## zircon-type scandium(III) phosphate
rSCAN results
remark: doubtful
reciprocal of the direction-averaged inverse hole effective mass: 2.432 m_0

## InGa₅Al₂N₈ (space group I4̄m2, no. 119), under biaxial strain of -0.5% in the (001) plane
PBEsol results
reciprocal of the direction-averaged inverse hole effective mass: 0.458 m_0
E(ε) − E(0): 0.478 meV atom⁻¹
avg. in-plane stress (+ = tension): -1.227 GPa

## Na₂TaNbO₆ (space group P4/mmm, no. 123)
PBE results
remark: doubtful
reciprocal of the direction-averaged inverse hole effective mass: 1.698 m_0

## WMo₃S₃Se₅ (space group P3m1, no. 156)
LDA results
remark: doubtful: the gap is so narrow that the bands may be inverted
reciprocal of the direction-averaged inverse hole effective mass: 1.087 m_0

## nickel(II) metavanadate (space group C2/m, no. 12)
LDA results
remark: doubtful
reciprocal of the direction-averaged inverse hole effective mass: 3.180 m_0

## cesium thallium trichloride (space group Fm3̄m, no. 225), +1% uniaxial strain parallel to [110]
r2SCAN results
remark: doubtful
reciprocal of the direction-averaged inverse hole effective mass: 0.607 m_0

## Hf₃Si₃N₈ (space group Pm, no. 6)
PBE results
remark: doubtful
reciprocal of the direction-averaged inverse hole effective mass: 1.541 m_0

## cubic barium zirconium oxide, applied [001]–[110] shear of +2.25%
LAK results
remark: doubtful
reciprocal of the direction-averaged inverse hole effective mass: 1.319 m_0